Calculated properties

With HSE06, we obtain for a neutral Mo antisite on the Ru site (Mo_Ru) (next to 3 Mo, 8 Ru and 1 W) in WMo3Ru12 in #187 (48-atom cell) an average DOS within approximately ±0.4 eV of the Fermi level of 0.775 states/eV per atom.
Calculations on Lu substituting for Y (Lu_Y) in AlB2-type yttrium diboride (1 in 8) with r2SCAN yield an average DOS within approximately ±0.4 eV of the Fermi level of 0.281 states/eV per atom.